the study of doping limits (r2SCAN, against HSE06's band edges) run on orthorhombic Cs2TiTeS2 [#63] finished: p-type doping limit relative to the valence band maximum = 0.40 eV, n-type pinning energy below the CBM = -0.77 eV
r²SCAN run on rhombohedral magnesium niobium oxide MgNbO3 [#161] finished: mean atomic volume = 11 Å³ per atom